Computed values

orthorhombic Ca$_2$SiO$_4$(100) covered by hexagonal V$_2$AlC(0001), fit 2 by r²SCAN+rVV10 => closest atomic contact across the interface 2.10 Å, interface dipole potential 3.97 eV
cubic PbSe(111) covered by trigonal Ag$_2$BaS$_2$(0001) by r²SCAN+rVV10 => work of separation (WoS) 0.802 J m⁻², closest atomic contact across the interface 2.63 Å, interface dipole potential 0.330 eV
Ir$_2$Zr$_2$Ca (I4/mmm, No. 139) by DFT (r2SCAN) => ε$_{misfit}$ (best symmetry-preserving match on diamond(001)) 11.6 %, area of the smallest commensurate cell on diamond(001) with at most 2% strain 82 Å², misfit strain ε on the diamond(001) substrate (optimal simple match with symmetry preserved) 11.6 %, lattice-mismatch strain for the best simple fit to a diamond(001) substrate 11.6 %
GaAs/Al0.125Ga0.875As0.625Sb0.375 on GaAs(001) by HSE06 + spin-orbit coupling => electron barrier from GaAs into Al$_{0.125}$Ga$_{0.875}$As$_{0.625}$Sb$_{0.375}$ 0.193 eV, hole barrier from GaAs into Al$_{0.125}$Ga$_{0.875}$As$_{0.625}$Sb$_{0.375}$ -0.488 eV, computed band gap of GaAs 1.30 eV, computed band gap of Al$_{0.125}$Ga$_{0.875}$As$_{0.625}$Sb$_{0.375}$ 1.01 eV
orthorhombic LaYO$_3$(100)/cubic GeTe(110) interface by r²SCAN+rVV10 with HSE06 band edges => hole barrier from LaYO$_3$ into GeTe -3.75 eV, electron barrier from GeTe into LaYO$_3$ 2.33 eV
W(111) [Im-3m] covered by cubic Al(111), fit 4 by r²SCAN+rVV10 => work of separation (WoS) 4.51 J m⁻², closest atomic contact across the interface 2.52 Å, V$_{CPD}$ -0.0319 eV
La$_4$Ba$_3$O$_9$ (R3, No. 146) by DFT (r2SCAN) => compression modulus 94 GPa
cubic Ag(111)/trigonal CdAs$_2$O$_6$(10-10) interface by r²SCAN+rVV10 with HSE06 band edges (remark: this method failed a lab check: a barrier's change between two metals on one substrate) => electron barrier height 0.0893 eV, hole barrier height 4.13 eV
Pm-3m PrHg(100) on Fm-3m BaF2(111), fit 3 by r²SCAN+rVV10 => closest atomic contact across the interface 2.42 Å, interface dipole potential 1.87 eV
1L-ZrSSe/1L-WSTe by HSE06 with r²SCAN's spin-orbit shift (remark: unreliable, as it has next to no gap) => computed band gap of WSTe 1.65 eV, computed band gap of ZrSSe 1.38 eV
orthorhombic Ba$_2$ZnSb$_2$(010) covered by monoclinic ScNbO$_4$(010) by r²SCAN+rVV10 => work of separation (WoS) 1.01 J m⁻², closest atomic contact across the interface 2.74 Å, interface dipole potential 1.26 eV
trigonal Si$_3$N$_4$(10-10) covered by cubic NbIr$_3$(110) by r²SCAN+rVV10 (remark: this method failed a lab check: work of separation) => work of separation (WoS) 3.42 J m⁻²
WSi$_3$ on amorphous HfO$_2$ by DFT (r2SCAN) (remark: a learned potential made the glass; this method failed a lab check: effective work function on HfO₂) => effective work function 3.89 eV
rhombohedral Bi$_2$Se$_3$(0001) covered by cubic NiMnSb(111) by r²SCAN+rVV10 => closest atomic contact across the interface 2.35 Å, interface dipole potential -1.24 eV
cubic AlP(111)A/hexagonal PbI$_2$(0001) [4H polytype] interface by r²SCAN+rVV10 with HSE06 band edges => hole barrier from AlP into PbI$_2$ -0.573 eV, electron barrier from PbI$_2$ into AlP -0.506 eV
cubic Pd(110)/monoclinic In$_2$Si$_2$O$_7$(110) interface by r²SCAN+rVV10 with HSE06 band edges (remark: this method failed a lab check: a barrier's change between two metals on one substrate) => electron barrier height 1.54 eV, hole barrier height 3.24 eV
R-3m Bi4Se3(0001) on R-3c AlF3(0001) by r²SCAN+rVV10 => closest atomic contact across the interface 3.16 Å, interface dipole potential -0.338 eV
hexagonal Ti$_3$SiC$_2$(10-12)/cubic MgO(100) interface by r²SCAN+rVV10 with HSE06 band edges (remark: this method failed a lab check: a barrier's change between two metals on one substrate) => electron barrier height 2.71 eV, hole barrier height 3.98 eV
orthorhombic Cs$_2$Se$_3$(110) covered by cubic PbTe(111) by r²SCAN+rVV10 => work of separation (WoS) 0.408 J m⁻², closest atomic contact across the interface 2.97 Å, interface dipole potential 0.670 eV
GaN with an amorphous Zn$_{0.6}$Ba$_{0.4}$O overlayer by r²SCAN with hybrid band edges (remark: a learned potential made the glass; this method failed a lab check: barrier for electrons) => electron barrier height 0.553 eV
Lu$_3$Mo on amorphous ZrO$_2$ by r²SCAN with HSE06 band edges (remark: a learned potential made the glass; doubtful) => hole barrier height 4.30 eV
In$_{0.1875}$Ga$_{0.8125}$P/Al$_{0.4375}$Ga$_{0.5625}$As$_{0.5625}$P$_{0.4375}$ heterojunction grown on GaAs(001) by HSE06 + spin-orbit coupling => electron barrier from In$_{0.1875}$Ga$_{0.8125}$P into Al$_{0.4375}$Ga$_{0.5625}$As$_{0.5625}$P$_{0.4375}$ -0.00677 eV, hole barrier from In$_{0.1875}$Ga$_{0.8125}$P into Al$_{0.4375}$Ga$_{0.5625}$As$_{0.5625}$P$_{0.4375}$ 0.0225 eV, computed band gap of In$_{0.1875}$Ga$_{0.8125}$P 1.85 eV, computed band gap of Al$_{0.4375}$Ga$_{0.5625}$As$_{0.5625}$P$_{0.4375}$ 1.86 eV
tetragonal Ba$_2$OTe(001) covered by hexagonal PdTe(0001) by r²SCAN+rVV10 => closest atomic contact across the interface 2.66 Å, interface dipole potential 1.70 eV
Im-3m W(110) on P4/mmm TaRu(110), fit 4 by r²SCAN+rVV10 => work of separation (WoS) 6.19 J m⁻², closest atomic contact across the interface 2.59 Å, V$_{CPD}$ 0.163 eV